DFT results

1. O vacancy with added F near the amorphous Al<sub>2</sub>O<sub>3</sub>/amorphous In<sub>3</sub>GaZn<sub>2</sub>O<sub>8</sub> interface, 5.2 Å into the amorphous Al2O3 from interface 1: HSE (remark: one site in one model; a nearby site is lower; a lower state of another sort isn't counted; a lower structure may be missing; not checked against measurements) binding energy (positive if bound) relative to interstitial F 4.8 Å into the amorphous Al2O3 (Fermi level at the VBM of amorphous In3GaZn2O8) 2.16 eV, binding energy (positive if bound) relative to interstitial F 4.8 Å into the amorphous Al2O3 (Fermi level at mid-gap of amorphous In3GaZn2O8) 2.16 eV, binding energy (positive if bound) relative to interstitial F 4.8 Å into the amorphous Al2O3 (Fermi level at the CBM of amorphous In3GaZn2O8) 2.16 eV